Simulation summary

Q: What does vdW-DF-cx give for BSe in P6₃/mmc?
A: The density is 4.62 g/cm³ and the energy above competing phases is 28 meV/atom.

Task: estimate the an estimate of Ce³⁺'s light (r2SCAN+U ΔSCF and a learned potential's force constants) result for BaSr₂Ca₂Si₂N₆ in C2/c.
Answer: estimated Stokes shift of Ce³⁺ 0.69 eV and estimated width of each of Ce³⁺'s two emission bands at 300 K 339 meV

Task: estimate the DFT-HSE06 result for Bi₂O₂(SO₃) in P1.
Answer: computed band gap 3.22 eV

Task: estimate the r2SCANh result for SrCa2PSI in P3m1.
Answer: net magnetic moment 0.00 μB/atom

Q: What does DFT-HSE06 give for Ba₂TaSbO₆ in R3?
A: The computed band gap is 3.45 eV.

Q: What does DFT-r2SCAN give for Mn₂Co₆Al₇Pb in P4/nmm?
A: The density is 6.74 g/cm³, the energy above competing phases is 68 meV/atom, the cohesive energy is 4.31 eV/atom and the states at Fermi level is 0.33 per eV per atom.

Q: What does DFT-r2SCAN give for the (10-13) surface of Ti2Os3Ge in P-3m1?
A: The surface energy is 2.85 J/m2.

Q: What does r2SCAN+rVV10 give for LiMgScTe3 in P6322?
A: The shear modulus is 31 GPa and the Young's modulus is 78 GPa.

Task: estimate the DFT-r2SCAN result for Sc₆V₂₄C₂₅ in C2/m.
Answer: density 5.22 g/cm³, energy above competing phases 35 meV/atom, cohesive energy 6.57 eV/atom and states at Fermi level 0.33 per eV per atom

Q: What does DFT-r2SCAN give for inverse perovskite La₃InN?
A: The mean surface energy of the equilibrium shape is 0.96 J/m², the share of the equilibrium shape on its main form of face is 43 %, the flatness of the equilibrium shape is 1, the elongation of the equilibrium shape is 1, the sphericity of the equilibrium shape is 0.96 and the formation energy of a 5 nm particle is -0.835 eV per atom.

Q: What does r2SCAN+rVV10 give for Cs₂Ga₂Te₅ in C2/c?
A: The mean surface energy of the equilibrium shape is 0.21 J/m², the share of the equilibrium shape on its main form of face is 48 %, the flatness of the equilibrium shape is 1.01, the elongation of the equilibrium shape is 2.42, the sphericity of the equilibrium shape is 0.84 and the formation energy of a 5 nm particle is -0.703 eV per atom.

Q: What does DFT-r2SCAN give for KBaScMoO₆ in P4₂/mmc?
A: The net magnetic moment is 0.00 μB/atom.